First-principles data

HSE06 hybrid DFT gives ZrTaAu8 (Cmmm) a ΔH_f of -0.1 eV per atom.
SevenNet-l3i5 (machine-learned potential) gives Ca2Ir4ZnSi3 (P-4m2) a ΔH_f of -0.8 eV per atom.
r²SCAN+rVV10 gives Sr3CaO (Pm-3m) a ΔH_f of -1.0 eV per atom.
r2SCAN meta-GGA gives BeMg3S4 (P-43m) a ΔH_f of -1.5 eV per atom.
optB88-vdW gives Ca2Rh3Pt (R-3m) a ΔH_f of -0.7 eV per atom.
DFT (PBEsol) gives Hf2Co2Ag (P4/mbm) a ΔH_f of -0.3 eV per atom.
DFT (PBEsol) predicts that Ge4P5N3 (R3) has a ΔH_f of 0.2 eV per atom.
vdW-DF-cx gives TiSe2 (P63/mmc) (remark: doubtful: it includes the strain energy of another functional's geometry) a ΔH_f of -1.1 eV per atom.
MACE-MPA-0 (machine-learned potential) predicts that MgLaScO4 (Aem2) has a ΔH_f of -3.2 eV per atom.
DFT (PBEsol) gives CuPbF6 (P3) (remark: doubtful) a ΔH_f of -1.7 eV per atom.
PET-MAD-S 1.6 (machine-learned potential) predicts that InGaAlP3 (I4mm) has a ΔH_f of -0.2 eV per atom.
SevenNet-0 (machine-learned potential) gives Ag3NbP2Cl2 (Fmm2) (remark: doubtful: it includes the strain energy of another functional's geometry) a ΔH_f of -0.2 eV per atom.
r2SCAN meta-GGA gives Ti2RuNi2Pt5 (P4/mmm) a ΔH_f of -0.4 eV per atom.
DFT (PBEsol) gives Ni4Sn3Sb (C2/m) a ΔH_f of -0.3 eV per atom.
RPA@r²SCAN gives C6H7ClO3 (P1) a ΔH_f of -0.3 eV per atom.
HSE06 hybrid DFT gives RuCuP (F-43m) (remark: doubtful: it includes the strain energy of another functional's geometry) a ΔH_f of -0.3 eV per atom.